Dy2Fe15Co2 [R-3m] / GGA-PBE / average volume per atom: 13.3 Å³ per atom
monoclinic Au$_6$KRbS$_4$ [#8] / GGA-PBE / shortest K nearest-neighbour distance: 3.282 Å / longest K–neighbour distance in the first coordination sphere: 4.041 Å
rhombohedral Sb$_2$Te$_3$ [#166], -1.5% biaxial strain in the (0001) plane / PET-MAD-S 1.6+D3(BJ) (machine-learned potential) / E$_{strain}$: 2.968 meV per atom / mean biaxial stress (tension positive): -1.009 GPa
monoclinic ordered Ta$_{0.25}$Nb$_{0.75}$C [#12], at 3 GPa / PW91 / computed bandgap: 0.00 eV
hexagonal SnLiSr [#194], +1.5% biaxial strain in the (0001) plane / GGA-PBEsol / out-of-plane strain normal to (0001): -0.786 %
tetragonal ordered Cd$_{0.5}$Hg$_{0.5}$S [#123] / PET-MAD-S 1.6 (machine-learned potential) (remark: without LO-TO splitting) / highest-frequency Γ mode without LO–TO splitting: 268 1/cm
trigonal ordered MoS$_{0.25}$Se$_{1.75}$ [#156], +2% biaxial strain in the (0001) plane / LDA / computed E$_g$^dir: 0.741 eV
orthorhombic ordered Si$_{1.5}$Ge$_{0.5}$C [#44], -3% biaxial strain in the (001) plane / GGA-PBEsol / unit-cell parameter a: 3.031 Å / b-axis lattice constant: 9.940 Å / c: 4.951 Å / density ρ: 4.028 g/cm³ / average nearest-neighbor distance ⟨d$_{NN}$⟩: 1.956 Å / shortest Ge nearest-neighbour distance: 2.325 Å
tetragonal ordered Sn$_{0.5}$Si$_{0.5}$C [#115] / GGA-PBE / formation enthalpy: 0.45 eV per atom
orthorhombic Hf$_2$YKO$_6$ [#38] / revPBE / hole eff. mass (directional harmonic avg.): 1.709 m_e
high quartz (SiO$_2$), -1.2% uniaxial strain along [1-100] / GGA-PBE / E$_{strain}$: 0.862 meV per atom / uniaxial stress σ (positive in tension): -1.485 GPa
tetragonal WHfO$_4$ [#123], +3% biaxial strain in the (110) plane / RPBE / N(E) within ~0.2 eV of E$_F$: 0.946 states/eV per atom / E$_{strain}$: 29.79 meV per atom / mean biaxial stress (tension positive): 15.08 GPa
beta-Si$_3$N$_4$ / PBEsol+D3 (remark: doubtful: it includes the strain energy of another functional's geometry) / ΔE (vs. P31c phase): -2.72 meV per atom
BiSbSeTe2 [Cm], +3% biaxial strain in the (001) plane / HSE06@PBE / computed bandgap: 0.63 eV
orthorhombic Ni$_6$Pt$_3$Fe$_2$Mn [#25] / LAK / computed bandgap: 0.00 eV
PtNi3Al4 [Cmmm], +1.5% shear strain between [001] and [010] / rev-vdW-DF2 / computed bandgap: 0.00 eV